Simulation summary

DFT (LDA) run on NaCl-type LiI finished: hole mass (harmonic mean over directions) = 0.709 m_e
DFT-PBE run on 8H-SiC finished: mean electron effective mass = 0.38 m_e; vs lab value: SiC (phase not stated): electron mass = 0.6 m_e
DFT-PBE run on CoNiGeSi (P21), +1.6% biaxial strain in the (001) plane finished: calculated band gap = 0.00 eV
LDA (VWN) run on Mo2N (P63/mmc, #194) finished: density of states within about 0.2 eV of the Fermi level = 0.825 states/eV per atom